Calculated properties

[harmonic transition-state theory on optB88-vdW//rev-vdW-DF2] surface reaction SiH2F(a) → SiH2(a) + F(a) on the Si termination of HfSi(210) (unit cell axes b < c < a) (remark: the same calculation in rev-vdW-DF2 missed its lab check on barriers): log10 of the forward rate constant in s⁻¹ (200 °C) = 11.0, log10 of the forward rate constant in s⁻¹ (300 °C) = 11.3, log10 of the forward rate constant in s⁻¹ (400 °C) = 11.6, log10 of the backward rate constant in s⁻¹ (300 °C, per site at unit coverages) = 6.6